Calculated properties

Calculations on the reaction [CH3S]* + Ru(tmm)(CO)3 → [CH3S]Ru(tmm)(CO)2* + CO (Ru(tmm)(CO)3 = tricarbonyl(trimethylenemethane)ruthenium) at a full inhibitor layer of methanethiol (bound by MeSH → CH3S* + ½ H2; 6.1 per nm²), less one molecule per cell, on bare Cu(111) (1.48 nm² cell) with rev-vdW-DF2//r2SCAN+rVV10 (remark: not checked against measurements; the separated products may be too high) yield a reaction energy (from the separated reactants to the separated products) of 0.89 eV.